DFT results

Calculations on S on Se's site in Sc4SeS5 (C2/m) (in the growth that favours it most) with r2SCAN with HSE06 band edges yield an E_form at the VBM (q = 0) of -0.04 eV.
With HSE06, we obtain for V vacancy in CuMgVO4 (Cmcm) (remark: further charges may be stable) an ε(1−/2−) − Ev of 1.06 eV, an Ec − ε(1−/2−) of 1.58 eV, an ε(2−/3−) − Ev of 2.19 eV, an Ec − ε(2−/3−) of 0.45 eV, an ε(3−/4−) − Ev of 2.59 eV and an Ec − ε(3−/4−) of 0.05 eV.
With r2SCAN+rVV10 on a learned potential's paths, we obtain for zinc hopping between interstitial positions in tetragonal ordered ZnTe0.5Se0.5 (P-4m2, no. 115) (ion charge: 2, path: the easiest that leads in all three directions) a migration barrier Em for 3D percolation of 0.66 eV.
Calculations on a native sulfur interstitial in rocksalt magnesium sulphide (Fm-3m, no. 225) (at the allowed chemical potentials that minimize its formation energy) with r2SCAN with HSE06 band edges yield an E_form (EF at midgap) of 2.46 eV.
With r2SCAN+rVV10 with HSE06 band edges, we obtain for substitutional lithium on the cadmium site in tetragonal ordered CdTe0.5Se0.5 (P-4m2, no. 115) (at the allowed chemical potentials that minimize its formation energy) an E_form (EF at midgap) of 0.46 eV.
Calculations on the (001) surface of Ca2In9Ga (P4/mmm) (ending in half a plane of InGa over 2 In) with r2SCAN yield a mean tensile surface stress (τ11 + τ22)/2 of 0.9 N/m.
With r2SCAN, we obtain for tetragonal Ag2BeGeS4(110) surface (I-4, no. 82) (terminated by a half-occupied layer of AgBe, with S beneath, from the bulk band edges) an electron affinity of 4.01 eV.
With r2SCAN, we obtain for a (310) slab of monoclinic La2O2(SO4) (lanthanum oxysulfate) (C2/c, no. 15) (O-terminated, with 4 O beneath) a surface energy per unit area of 0.68 J/m^2.